Compound, Case, Method, Remark, Result
subsurface interstitial O under the Si-terminated C49-TiSi2(021) surface, "axes a < c < b, 1.2 O atoms/nm², most stable site 2.37 to 4.73 Å deep", r²SCAN+rVV10 on rescaled rev-vdW-DF2 geometries, the same calculation in rev-vdW-DF2 missed its lab check on pure metals; the real surface would probably be partly covered by its own adatoms, "absorption energy (O taken from gaseous H2O minus H2, negative if exothermic) 1.67 eV; energy relative to O on the surface 3.00 eV"
subsurface P interstitial in Ir(100), "1.7 P/nm², most stable site at depth ≤ 2.15 Å", RPBE on rescaled rev-vdW-DF2 geometries, "the same calculation in rev-vdW-DF2 missed its lab check on pure metals; the real surface reconstructs, unlike this one; a host atom moved far off its site", "absorption energy (P taken from gaseous PH3 minus 3/2 H2, negative if exothermic) 0.23 eV"